According to rev-vdW-DF2, the band of the O-H stretch of hydrogen-bonded OH bonded to two Hf (the lower in wavenumber of 2 such; one mode per cell) at the reacting site after the step O-H* + MoO2Cl2 → O-MoO2Cl* + HCl on amorphous HfO2 with 6.7 OH per nm² (1.2 nm² cell) (remark: not checked against measurements; one small patch, and a learned potential made the glass; the product may have lower forms) has a surface-normal component of the infrared intensity per cell of 81 km/mol.

At the r2SCAN+rVV10 level, the band of the O-H stretch of weakly hydrogen-bonded OH bonded to Hf and Si (one mode per cell) at the reacting site after the step O-HfCl3* + MeOH → O-HfCl2(OMe)* + HCl (earlier: HfCl4 binds at O-H and loses Cl as HCl) on α-cristobalite SiO2(101) with 4.9 single silanols per nm² (1.6 nm² cell) (remark: not checked against measurements; the product may have lower forms) shows a surface-normal component of the infrared intensity per cell of 3.5 km/mol.

According to rev-vdW-DF2, the band of the rock of CH3 bonded to C (the higher in wavenumber of 2 such; 2 modes per cell) at the reacting site after the step Ru(dmbd)(CO)3 → Ru(dmbd)(CO)2* + CO (dmbd = 2,3-dimethylbutadiene) on β-Si3N4(0001) with 6.0 NH2 and 6.0 NH per nm² (1.5 nm² cell) (remark: not checked against measurements; the product may have lower forms) has a surface-normal component of the infrared intensity per cell of 3.8 km/mol.

At the r2SCAN+rVV10 level, the band of the bend of SiH bonded to three Si (2 modes per cell) at the reacting site after the step Ge2H6(g) → Ge2H5* + H* (at neighbouring atoms of two dimers in one row (bare Si and bare Si)) on clean Si(001)-2×1 (2.4 nm² cell) (remark: not checked against measurements; the product may have lower forms) shows a surface-normal component of the infrared intensity per cell of 0.1 km/mol.

At the PBEsol level, the band of the rock of CH3 bonded to Ga (2 modes per cell) at the reacting site after the step O-GaMe2* + H2O → O-GaMe(OH)* + CH4 (earlier: GaMe3 binds at O-H and loses Me as CH4) on amorphous InGaZnO4 with 6.9 OH per nm² (1.2 nm² cell) (remark: not checked against measurements; one small patch, and a learned potential made the glass; the product may have lower forms) shows a surface-normal component of the infrared intensity per cell of 10 km/mol.

According to r2SCAN+rVV10, the band of the umbrella of CH3 bonded to three Mo (one mode per cell) at the reacting site after the step AlMe3 → AlMe2* + Me* on Mo(110) (clean) (1.1 nm² cell) (remark: not checked against measurements; the product may have lower forms) has a surface-normal component of the infrared intensity per cell of 12 km/mol.

At the rev-vdW-DF2 level, the band of the umbrella of CH3 bonded to O (one mode per cell) at the reacting site before the step OMe* + H* → MeOH (earlier: MeOH dissociates at a bond to H) on bare Rh(111) (1.0 nm² cell) (remark: not checked against measurements) shows a surface-normal component of the infrared intensity per cell of 0.1 km/mol.

According to PBEsol, the band of the wag of SiH2 bonded to C and Si (mixed with the Si-C stretch of CH3 bonded to Si; rock of CH3 bonded to Si; one mode per cell) at the reacting site after the step SiH3CH3(g) → SiH2CH3* + H* (at the two atoms of one dimer (bare Si and bare Si)) on clean Si0.5Ge0.5(001)(2×1) (2.5 nm² cell) (remark: not checked against measurements; the product may have lower forms) has a surface-normal component of the infrared intensity per cell of 11 km/mol.